Simulation summary

We ran r²SCAN on HSE06 geometries on As on Si's site next to a vacancy of Si in alpha-quartz SiO2 (P3221) (charge 0, spin 1/2, about C1 symmetry, nucleus: O with 2 Si at 1.67 Å, part of the defect, 2.88 Å from the atom with the most spin) (remark: in a test radical the isotropic part was over 25% off the all-electron value) and found that its isotropic ¹⁷O hyperfine coupling a is 0.88 MHz and its axial ¹⁷O hyperfine coupling b (A∥ = a + 2b) is -0.31 MHz.
We ran DD-PBE0 on HSE06 geometries on S<sub>O</sub> in monoclinic hafnia (#14) (charge +1, spin 1/2, on the O site with 3 Hf at a mean 2.08 Å, about C1 symmetry, nucleus: O with 4 Hf at 2.16 to 2.28 Å, 2.82 Å from the atom with the most spin) (remark: this charge is never the stable one) and found that its isotropic ¹⁷O hyperfine coupling a is -17.9 MHz, its axial ¹⁷O hyperfine coupling b (A∥ = a + 2b) is -7.90 MHz, its quadrupole coupling eQVzz/h of ¹⁷O is -0.62 MHz and its net spin on the atom (in its Voronoi cell) is 0.052 electrons.